Computed values

When an ordered monolayer of the phosphonic acid C4H11O3P (R-PO(OH)2 → RPO3* + H2, R = butyl) on clean Cu(111) single-crystal surface (4.55 molecules/nm², 1 per cell) is calculated with rev-vdW-DF2, the tail gauche bond count is 0 per cell, the avg. no. of bonds to substrate is 6 per molecule and the mean O_ads–Cu_surf bond length is 2.10 Å. We ran r²SCAN+rVV10//rev-vdW-DF2 on Co(acac)2 adsorbed on Co/Si-terminated CoSi(100) precovered with 15.4 Si per nm² (1.56 nm² cell, acac: acetylacetonate) (remark: the same calculation in rev-vdW-DF2 missed its lab check on clean surfaces; the surface itself rearranges; the layer is metastable; the slab's lower magnetic state isn't used; may be bound too weakly, as this method favours another spin) and found that its binding energy to the surface (negative if bound) is -1.98 eV and its ΔΔE_ads vs. clean surface (positive = weaker binding) is 0.83 eV. We ran r²SCAN+rVV10 on tetrakis(dimethylamido)hafnium adsorbed on a full inhibitor layer of butylphosphonic acid (bound by BuPO3H2 + OH* → PC4H10O3* + H2O; 5.4 per nm²) on amorphous Al2O3 with 7.2 OH/nm² (surface cell area 1.11 nm²) (remark: not checked against measurements; one patch of a glass that a learned potential made; the reference layer relaxed to a lower form; the slab has a lower form) and found that its non-dissociative adsorption energy (negative if bound) is -0.67 eV. We ran r²SCAN on a Ga atom (bonded to 4 O; 3.93 Å from the defect) at an O vacancy (charge +2; the missing O was bonded to 4 In; nearest metals In at 2.1 Å, In at 2.2 Å, In at 2.6 Å, In at 2.9 Å and In at 3.5 Å) in a-In–Ga–Zn–O with cation ratio In:Ga:Zn = 2:1:1 (remark: such values missed their lab check; a learned potential made the glass) and found that its NQCC C_Q for Ga-71 is -6.3 MHz and its quadrupole asymmetry parameter η is 0.69.